Computed values

According to DFT (r2SCAN), CaLaIrGa (space group Amm2) has a C_abs/V of a small sphere in water (400–700 nm) of 18 μm²/μm³ and a C_abs/V of a small sphere in water (700–1350 nm) of 6.0 μm²/μm³. At the DFT (r2SCAN) level, ZrAgAuZn (space group F-43m) shows a C_abs/V of a small sphere in water (400–700 nm) of 16 μm²/μm³ and a C_abs/V of a small sphere in water (700–1350 nm) of 5.7 μm²/μm³. According to DFT (r2SCAN), BaZnAlGe₂ (space group I-4m2, No. 119) has a C_abs/V of a small sphere in water (400–700 nm) of 8.9 μm²/μm³ and a C_abs/V of a small sphere in water (700–1350 nm) of 8.8 μm²/μm³. At the DFT (r2SCAN) level, Ca2Pd3Si2 (space group C2/m) shows a C_abs/V of a small sphere in water (400–700 nm) of 23 μm²/μm³ and a C_abs/V of a small sphere in water (700–1350 nm) of 5.4 μm²/μm³. At the DFT (r2SCAN) level, Ca₅Mg₆ (space group C2/m, No. 12) shows a C_abs/V of a small sphere in water (400–700 nm) of 33 μm²/μm³ and a C_abs/V of a small sphere in water (700–1350 nm) of 3.7 μm²/μm³. According to DFT (r2SCAN), Sc3Rh2Ga9 (space group Immm) has a C_abs/V of a small sphere in water (400–700 nm) of 12 μm²/μm³ and a C_abs/V of a small sphere in water (700–1350 nm) of 3.6 μm²/μm³. According to DFT (r2SCAN), Ho₄Rh₇Ge₆ (space group Im-3m, No. 229) has a C_abs/V of a small sphere in water (400–700 nm) of 13 μm²/μm³ and a C_abs/V of a small sphere in water (700–1350 nm) of 4.1 μm²/μm³. According to DFT (r2SCAN), Ni₄ZnIn (space group C2/m, No. 12) has a C_abs/V of a small sphere in water (400–700 nm) of 23 μm²/μm³ and a C_abs/V of a small sphere in water (700–1350 nm) of 5.8 μm²/μm³. According to DFT (r2SCAN), LaRh₂Cu₃ (space group P6/mmm, No. 191) has a C_abs/V of a small sphere in water (400–700 nm) of 15 μm²/μm³ and a C_abs/V of a small sphere in water (700–1350 nm) of 3.1 μm²/μm³. At the r2SCAN+rVV10 level, FeRuS₂ (space group P-4m2, No. 115) shows a C_abs/V of a small sphere in water (400–700 nm) of 14 μm²/μm³ and a C_abs/V of a small sphere in water (700–1350 nm) of 4.7 μm²/μm³. At the DFT (r2SCAN) level, ZrCo2Ni4 (space group I4/mmm) shows a C_abs/V of a small sphere in water (400–700 nm) of 11 μm²/μm³ and a C_abs/V of a small sphere in water (700–1350 nm) of 3.7 μm²/μm³. According to DFT (r2SCAN), PtSbS (space group P2₁3, No. 198) has a C_abs/V of a small sphere in water (400–700 nm) of 12 μm²/μm³ and a C_abs/V of a small sphere in water (700–1350 nm) of 9.4 μm²/μm³. According to DFT (r2SCAN), Zr₃Ir₂Au₃ (space group P-62m, No. 189) has a C_abs/V of a small sphere in water (400–700 nm) of 14 μm²/μm³ and a C_abs/V of a small sphere in water (700–1350 nm) of 5.0 μm²/μm³. According to DFT (r2SCAN), Y2Hf2N3 (space group C2/m) has a C_abs/V of a small sphere in water (400–700 nm) of 24 μm²/μm³ and a C_abs/V of a small sphere in water (700–1350 nm) of 7.4 μm²/μm³. According to DFT (r2SCAN), AgSb (space group C2/m) has a C_abs/V of a small sphere in water (400–700 nm) of 12 μm²/μm³ and a C_abs/V of a small sphere in water (700–1350 nm) of 8.0 μm²/μm³. According to DFT (r2SCAN), Ca₈In (space group I4/mmm, No. 139) has a C_abs/V of a small sphere in water (400–700 nm) of 56 μm²/μm³ and a C_abs/V of a small sphere in water (700–1350 nm) of 5.9 μm²/μm³. At the r2SCAN+rVV10 level, Ba₃SnN (space group P6₃/mmc, No. 194) shows a C_abs/V of a small sphere in water (400–700 nm) of 15 μm²/μm³ and a C_abs/V of a small sphere in water (700–1350 nm) of 9.4 μm²/μm³. At the DFT (r2SCAN) level, Ti2MoRh (space group P4/mmm) shows a C_abs/V of a small sphere in water (400–700 nm) of 12 μm²/μm³ and a C_abs/V of a small sphere in water (700–1350 nm) of 3.6 μm²/μm³. At the DFT (r2SCAN) level, Sr₃InGaSi₂ (space group Imm2, No. 44) shows a C_abs/V of a small sphere in water (400–700 nm) of 12 μm²/μm³ and a C_abs/V of a small sphere in water (700–1350 nm) of 5.1 μm²/μm³. According to r2SCAN+rVV10, 1T-SiTe2 (space group P-3m1) has a C_abs/V of a small sphere in water (400–700 nm) of 7.6 μm²/μm³ and a C_abs/V of a small sphere in water (700–1350 nm) of 7.1 μm²/μm³. At the DFT (r2SCAN) level, Ti2IrPd5 (space group Pbam) shows a C_abs/V of a small sphere in water (400–700 nm) of 7.7 μm²/μm³ and a C_abs/V of a small sphere in water (700–1350 nm) of 2.1 μm²/μm³. At the DFT (r2SCAN) level, CaMg₂Ga₆ (space group P6/mmm, No. 191) shows a C_abs/V of a small sphere in water (400–700 nm) of 13 μm²/μm³ and a C_abs/V of a small sphere in water (700–1350 nm) of 3.5 μm²/μm³. At the DFT (r2SCAN) level, Sr₃RhC₄ (space group C2/m, No. 12) shows a C_abs/V of a small sphere in water (400–700 nm) of 15 μm²/μm³ and a C_abs/V of a small sphere in water (700–1350 nm) of 8.9 μm²/μm³. According to DFT (r2SCAN), Ti₅Ir₆In (space group Cmmm, No. 65) has a C_abs/V of a small sphere in water (400–700 nm) of 8.0 μm²/μm³ and a C_abs/V of a small sphere in water (700–1350 nm) of 3.8 μm²/μm³. According to DFT (r2SCAN), SmMnSi (space group P4/nmm, No. 129) has a C_abs/V of a small sphere in water (400–700 nm) of 15 μm²/μm³ and a C_abs/V of a small sphere in water (700–1350 nm) of 4.2 μm²/μm³. At the DFT (r2SCAN) level, Ba₃Ag₄Al₇ (space group C2/m, No. 12) shows a C_abs/V of a small sphere in water (400–700 nm) of 17 μm²/μm³ and a C_abs/V of a small sphere in water (700–1350 nm) of 5.2 μm²/μm³. According to DFT (r2SCAN), Ca2PtCu4Ge3 (space group P-4m2) has a C_abs/V of a small sphere in water (400–700 nm) of 27 μm²/μm³ and a C_abs/V of a small sphere in water (700–1350 nm) of 4.8 μm²/μm³. According to DFT (r2SCAN), Ca₃Cu₃Ge (space group C2/m, No. 12) has a C_abs/V of a small sphere in water (400–700 nm) of 29 μm²/μm³ and a C_abs/V of a small sphere in water (700–1350 nm) of 6.7 μm²/μm³. According to r2SCAN+rVV10, Pd₃TiSe₄ (space group P-43m, No. 215) has a C_abs/V of a small sphere in water (400–700 nm) of 23 μm²/μm³ and a C_abs/V of a small sphere in water (700–1350 nm) of 10 μm²/μm³. According to DFT (r2SCAN), CaAuIn₃ (space group P2₁/m, No. 11) has a C_abs/V of a small sphere in water (400–700 nm) of 12 μm²/μm³ and a C_abs/V of a small sphere in water (700–1350 nm) of 3.9 μm²/μm³. According to DFT (r2SCAN), MnNi₂ (space group Cmcm, No. 63) has a C_abs/V of a small sphere in water (400–700 nm) of 14 μm²/μm³ and a C_abs/V of a small sphere in water (700–1350 nm) of 5.4 μm²/μm³. According to DFT (r2SCAN), Sc₂AlSi (space group Amm2, No. 38) has a C_abs/V of a small sphere in water (400–700 nm) of 16 μm²/μm³ and a C_abs/V of a small sphere in water (700–1350 nm) of 7.4 μm²/μm³.